Simulation summary

* diamond cubic Si (Fd-3m), interstitial Re, charge 0, spin 1/2, about D2 symmetry, nucleus: Si with 4 Si at 2.35 to 2.36 Å, 4.5 Å from the atom with the most spin, mean of 4 alike, the higher in isotropic coupling's size of 2 such: PBEsol on HSE06 geometries (remark: not a gapped ground state in this method; sensitive to the k-mesh) net spin within the atom's Voronoi cell 0.007 electrons